Within DFT-HSE06, Co2Fe8Si [C2/m] is found to have a density of states within about 0.4 eV of the Fermi energy of 0.300 states/eV per atom, a spin polarization P close to the Fermi level of -30.27 % and a maximum spin magnetic moment on a single atom of 3.075 μB.